Calculations on one Xe atom on free-standing monolayer h-BN with a six-atom hole (one ring) whose 6 rim atoms each carry one H (at the transition state for passing through) with r2SCAN+rVV10 yield a Δr_H, mean in-plane displacement of the nearest H atoms away from the guest of 0.16 Å.

Calculations on a single HCl molecule on a suspended graphene membrane with one hydrogen-passivated pore (ten atoms of two fused rings removed, 8 edge sites, one H per site) (at the top of the permeation barrier) with r2SCAN+rVV10 yield a Δr_H, mean in-plane displacement of the nearest H atoms away from the guest of 0.15 Å and a Δr_C, mean in-plane displacement of the nearest C atoms away from the guest of 0.07 Å.